DFT results

compound	symmetry	case	theory	calculated band-gap energy [eV]
MgBe2N2	P-3m1, No. 164	+0.5% uniaxial deformation along [0001]	PBE0	6.08